{"compound": "clean (2 × 1) Si(001) surface", "system": "band of the umbrella of SnH3 bonded to Si (one mode per cell) at the reacting site after the step SnH4(g) → SnH3* + H* (at the two atoms of one dimer (bare Si and bare Si)), slab model with a cell area of 2.4 nm²", "method": "DFT (PBEsol)", "remark": "not checked against measurements; the product may have lower forms; rough, from few k-points", "in-plane infrared intensity Ix + Iy per cell [km/mol]": 240}
{"compound": "amorphous SiO₂ slab bearing 4.1 OH per square nanometer of surface", "system": "band of the bend of CH bonded to two C and Hf (the 5th highest in wavenumber of 6 such; 2 modes per cell) at the reacting site after the step O-H* + O-Hf(C5H5)(NMe2)2* → (O)2Hf(C5H5)(NMe2)* + HNMe2 (earlier: HfCp(NMe2)3 binds at O-H and loses NMe2 as HNMe2), slab model with a cell area of 1.5 nm²", "method": "DFT (PBEsol)", "remark": "not checked against measurements; one small patch, and a learned potential made the glass; the product may have lower forms; rough, from few k-points", "in-plane infrared intensity Ix + Iy per cell [km/mol]": 4.3}